Computed values

When the asymmetric 33.6° grain boundary (-2 -13 5)/(-3 -3 2) (Σ33) in CsCl-type RuAl is calculated with DFT-r2SCAN (remark: not checked against measurements), the grain boundary energy is 1.67 J/m².

We ran DFT-r2SCAN on the Σ3 (111̄)/(1̄1̄5) [11̄0] asymmetric tilt grain boundary in rhodium, fcc phase (remark: this method missed its lab check) and found that its grain boundary energy is 1.271 J/m² and its excess volume per area is 0.23 Å.

When the Σ49 (9-14)[11-2] symmetric tilt grain boundary in fcc Al is calculated with DFT-PBEsol (remark: the same calculation in r2SCAN missed its lab check), the grain boundary energy is 0.605 J/m².

When the FCC Cu symmetric tilt grain boundary (Σ33, rotation axis [11̄0], GB plane (118)) is calculated with RPBE (remark: the same calculation in r2SCAN missed its lab check; a lower structure may exist; may depend on the cell's size), the grain boundary energy is 0.557 J/m².

We ran DFT-PBEsol on the Σ41 (910)[001] symmetric tilt grain boundary in fcc Ir (remark: the same calculation in r2SCAN missed its lab check) and found that its grain boundary energy is 1.971 J/m².

We ran RPBE on the (202̄7) symmetric tilt boundary about the [12̄10] axis in hexagonal close-packed Ru (remark: the same calculation in r2SCAN missed its lab check; a lower structure may exist) and found that its grain boundary energy is 1.499 J/m².

When the Σ5 (001) twist grain boundary in bcc Ta is calculated with RPBE (remark: the same calculation in r2SCAN missed its lab check), the grain boundary energy is 1.132 J/m².

We ran DFT-PBEsol on the asymmetric 50.1° grain boundary (2 -3 0)/(-2 8 -7) (Σ39) in bcc Mo (remark: not checked against measurements) and found that its grain boundary energy is 2.12 J/m².